TmMnO3 in P63cm; r²SCAN+U; Mn–O nearest-neighbor distance 1.87 angstrom; Tm–O nearest-neighbor distance 2.23 angstrom
MnNbO3F in P21/m; r²SCAN+U; Nb–O nearest-neighbor distance 1.77 angstrom; Mn–O nearest-neighbor distance 2.02 angstrom; Nb–F nearest-neighbor distance 2.16 angstrom
PdSi3As2 in P1; r²SCAN; Si–As nearest-neighbor distance 2.34 angstrom; Pd–Si nearest-neighbor distance 2.36 angstrom; closest Si–Si contact distance 2.40 angstrom
La2AtBr5 in Pm; r²SCAN+rVV10; La–Br nearest-neighbor distance 3.07 angstrom; La–At nearest-neighbor distance 3.38 angstrom
La4IrAsS2 in P2/m; r²SCAN+rVV10; La–Ir nearest-neighbor distance 2.82 angstrom; La–S nearest-neighbor distance 2.96 angstrom; La–As nearest-neighbor distance 2.99 angstrom
LaWN3 (lanthanum tungsten nitride) in C2/c; r²SCAN; W–N nearest-neighbor distance 1.79 angstrom; La–N nearest-neighbor distance 2.43 angstrom
C (carbon) in Fmmm; r²SCAN+rVV10; closest C–C contact distance 1.42 angstrom
intermetallic NiPt2Ag in R3m; r²SCAN; Ni–Pt nearest-neighbor distance 2.59 angstrom; closest Ag–Ag contact distance 2.76 angstrom
MnIn2F8 (manganese indium fluoride) in C2/m; r²SCAN+U; Mn–F nearest-neighbor distance 2.01 angstrom; In–F nearest-neighbor distance 2.03 angstrom
intermetallic Rh2ZrAl in P4/mmm; r²SCAN; Rh–Al nearest-neighbor distance 2.60 angstrom; Rh–Zr nearest-neighbor distance 2.85 angstrom
Sr5Ca3CoFe7O24 in Cm; r²SCAN+U; Fe–O nearest-neighbor distance 1.87 angstrom; Co–O nearest-neighbor distance 1.92 angstrom; Ca–O nearest-neighbor distance 2.43 angstrom; Sr–O nearest-neighbor distance 2.52 angstrom
intermetallic SrNiSn2 in R-3m; r²SCAN; Ni–Sn nearest-neighbor distance 2.64 angstrom; Sr–Sn nearest-neighbor distance 3.35 angstrom
intermetallic Sc3CuGa2 in P-3m1; r²SCAN; Sc–Cu nearest-neighbor distance 2.77 angstrom; Sc–Ga nearest-neighbor distance 2.81 angstrom
Ag2TiTe3 (silver titanium telluride) in P21/m; r²SCAN+rVV10; Ti–Te nearest-neighbor distance 2.62 angstrom; Ag–Te nearest-neighbor distance 2.73 angstrom
CsBiZnTe3 (cesium bismuth zinc telluride) in Cmcm; r²SCAN+rVV10; Zn–Te nearest-neighbor distance 2.65 angstrom; Bi–Te nearest-neighbor distance 3.08 angstrom; Cs–Te nearest-neighbor distance 3.83 angstrom
LaS (lanthanum monosulphide) in P63/mmc; r²SCAN+rVV10; La–S nearest-neighbor distance 2.95 angstrom
YCuSnS3 (yttrium copper tin sulfide) in Cmcm; r²SCAN; Cu–S nearest-neighbor distance 2.31 angstrom; Y–S nearest-neighbor distance 2.74 angstrom; Sn–S nearest-neighbor distance 2.98 angstrom
K3AlS3 in C2/m; r²SCAN+rVV10; Al–S nearest-neighbor distance 2.22 angstrom; K–S nearest-neighbor distance 3.02 angstrom
CaBi2S4 (calcium bismuth sulfide) in Pnma; r²SCAN+rVV10; Bi–S nearest-neighbor distance 2.67 angstrom; Ca–S nearest-neighbor distance 2.90 angstrom
KO2 (potassium hyperoxide) in P21/c; r²SCAN; closest O–O contact distance 1.33 angstrom; K–O nearest-neighbor distance 2.69 angstrom
Ba4MgZn3 in P4/mmm; r²SCAN; Ba–Zn nearest-neighbor distance 3.54 angstrom; Ba–Mg nearest-neighbor distance 3.65 angstrom
intermetallic ScAg2Sn in Pmmn; r²SCAN; closest Ag–Ag contact distance 2.85 angstrom; Ag–Sn nearest-neighbor distance 2.91 angstrom; Sc–Sn nearest-neighbor distance 3.02 angstrom
Mn2Sb3Te in Pm; r²SCAN; Mn–Sb nearest-neighbor distance 2.75 angstrom; Mn–Te nearest-neighbor distance 2.75 angstrom
Np3AmO8 in R-3m; r²SCAN; Np–O nearest-neighbor distance 2.24 angstrom; Am–O nearest-neighbor distance 2.37 angstrom
CuGa2S4 (copper gallium sulfide) in P-42m; r²SCAN; Ga–S nearest-neighbor distance 2.28 angstrom; Cu–S nearest-neighbor distance 2.29 angstrom
intermetallic Ca5Ag2Sn5 in C2/m; r²SCAN; Ag–Sn nearest-neighbor distance 2.79 angstrom; closest Sn–Sn contact distance 3.03 angstrom; Ca–Sn nearest-neighbor distance 3.12 angstrom; Ca–Ag nearest-neighbor distance 3.23 angstrom
BaFeRhO6 (barium iron rhodium oxide) in P312; r²SCAN+U; Fe–O nearest-neighbor distance 1.86 angstrom; Rh–O nearest-neighbor distance 1.94 angstrom; Ba–O nearest-neighbor distance 2.67 angstrom
Sc3Rh2Ir in P-3m1; r²SCAN; Sc–Ir nearest-neighbor distance 2.77 angstrom; Sc–Rh nearest-neighbor distance 2.77 angstrom
NaInHfCl6 (sodium indium hafnium chloride) in P-31c; r²SCAN+rVV10; Hf–Cl nearest-neighbor distance 2.46 angstrom; Na–Cl nearest-neighbor distance 2.76 angstrom; In–Cl nearest-neighbor distance 3.11 angstrom
Pd4Te3Se2 in C2/m; r²SCAN; Pd–Se nearest-neighbor distance 2.54 angstrom; Pd–Te nearest-neighbor distance 2.64 angstrom
intermetallic YMgNi2In4 in Amm2; r²SCAN; Ni–In nearest-neighbor distance 2.63 angstrom; Mg–Ni nearest-neighbor distance 2.76 angstrom; Y–Ni nearest-neighbor distance 2.84 angstrom
MgHf2N3 (magnesium hafnium nitride) in Pnma; r²SCAN; Hf–N nearest-neighbor distance 2.21 angstrom; Mg–N nearest-neighbor distance 2.22 angstrom